W3SeO12 in R-3, no. 148 by r2SCAN -> WO3–SeO3 mixing energy (R-3c endmembers as reference) 0.265 meV per atom